Computed values

| formula | space group | case | method | result |
|---|---|---|---|---|
| monoclinic Ta2YLa2LiO8F4 | P2/c | - | r2SCAN with spin-orbit coupling, ΔSCF scaled to measurement | energy of Bi³⁺'s A band in absorption 4.80 eV |
| triclinic Ta2In5La5Sr4O24 | P1 | - | r2SCAN with spin-orbit coupling, ΔSCF scaled to measurement | energy of Bi³⁺'s A band in absorption 3.83 eV |
| KScO2 | R-3m | ion: Bi3+ | r2SCAN with spin-orbit coupling, ΔSCF scaled to measurement | energy of Bi³⁺'s A band in absorption 3.35 eV; energy of Bi³⁺'s emission 3.08 eV |